[HSE06] Si2N2O [Cmc21], interstitial Ti, in the lowest form on its migration path (remark: a rival form or path lies close; the supercell may bias an open shell's anisotropy; not checked against measurements): lowest principal value of the elastic dipole tensor for q = +2, EF = E_VBM (positive = expansive) = -9.9 eV, middle of the three eigenvalues of the elastic dipole P, charge state q = +2, Fermi level pinned at the VBM, P > 0 for expansion = -5.4 eV, P1 in the +2 charge state for EF = Ev (elastic dipole principal values ordered P1 ≥ P2 ≥ P3, positive for dilatation of the crystal) = -0.7 eV